Calculated properties

- YCd₂As in P4/mmm: DFT (r2SCAN) computed VBM–CBM gap 0.0 eV
- Fe₂RhP in I4̄: DFT (r2SCAN) magnetic moment 1.4 Bohr magnetons per atom
- YOBr in P4/nmm: rev-vdW-DF2 average volume per atom 20 Å³ per atom
- Ba2Be2SnO6 in R-3m: hybrid DFT (HSE06) computed VBM–CBM gap 4.8 eV
- LiCd₄As₃ in Imm2: DFT (r2SCAN) E_form -0.2 eV per atom
- VNiAs₂ in Pnma: DFT (r2SCAN) E_form -0.4 eV per atom
- Tl2BiInO4 in C2/c: hybrid DFT (HSE06) computed VBM–CBM gap 1.9 eV
- Heusler LiPd₂Si, compare: mixture: DFT (PBEsol) V0 (PBEsol) 12.66 Å³ per atom, formation energy calculated with the PBEsol functional -0.737 eV per atom